Computed values

Calculations on NaCl-type CaO with 2 Be substituted for Ca per 16 formula units (one quasi-random cell, stress-free) with r²SCAN+rVV10 (remark: not checked against measurements) yield an energy relative to 0.875 rock-salt CaO + 0.125 wurtzite BeO of 217.5 meV per formula unit.